According to DFT (r2SCAN), rhombohedral Ti₂BiS [R-3m] has a states at the Fermi level of 0.79 per eV per atom.
According to DFT (r2SCAN), orthorhombic Ca₂Pt₆BP [Pmmn] has a states at the Fermi level of 0.33 per eV per atom.
According to DFT (r2SCAN), hexagonal Sc₄GeN₃ [P6₃/mmc] has a states at the Fermi level of 0.14 per eV per atom.
According to DFT (r2SCAN), tetragonal YIrPtGe₂ [P4/nmm] has a states at the Fermi level of 0.36 per eV per atom.